compound; system; theory; remark; net Si growth per cycle (200 °C) [atoms/nm²]; net Ti growth per cycle (200 °C) [atoms/nm²]
thermal ALD of TiSi2 on Si-terminated C49-TiSi2(021) (axes a < c < b) from Ti(CH3)2Cp2, then SiH3CH3; doses: 10 Pa for 2 s then 100 Pa for 10 s, with 5 s purges; a mean-field microkinetic model on optB88-vdW//rev-vdW-DF2 (worse than guessing on published processes); "this model missed its lab check; the model has no sink for the precursor's carbon, so any that stays limits growth; no growth of TiSi2, with solid C favoured; that may be false, as this functional puts deposition too far uphill"; 0.00; 0.00